| Crystal | Symmetry | System | Theory | Remark | Si-29 contact hyperfine constant [MHz] | Axial component b of the ²⁹Si hyperfine tensor (A∥ = a + 2b) [MHz] |
|---|---|---|---|---|---|---|
| c-silicon | - | Zn interstitial, charge +1, spin 1/2, about Td symmetry, nucleus: Si with 4 Si at 2.35 to 2.36 Å, 9.73 Å from the atom with the most spin, mean of 12 alike | DD-PBE0 on HSE06 geometries | probably depends on the cell's size; the isotropic part lacks core polarization | -2.82 | -0.30 |
| β-silicon nitride | - | Sb at the N position, charge -1, spin 1/2, on the N site with 3 Si at a mean 1.74 Å, about Cs symmetry, nucleus: Si with 3 N at 1.76 to 1.83 Å and 1 Sb at 2.36 Å, with the most spin | HSE06 | this charge is never the stable one; the isotropic part lacks core polarization | -473 | -31.4 |
| 4H-silicon carbide | - | Ga at the Si position, 4H polytype, charge 0, spin 1/2, on the hexagonal site of Si, about C1 symmetry, nucleus: Si with 4 C at 1.85 to 1.89 Å, 1.85 Å from the atom with the most spin | HSE06 | the isotropic part lacks core polarization | 16.1 | 0.30 |
| α-quartz silica | P3_221, trigonal | Y at the Si position, charge +1, spin 1, about C1 symmetry, nucleus: Si with 4 O at 1.59 to 1.67 Å, 3.94 Å from the atom with the most spin | PBEsol on HSE06 geometries | a lower, rearranged state exists; the isotropic part lacks core polarization | 14.3 | -0.48 |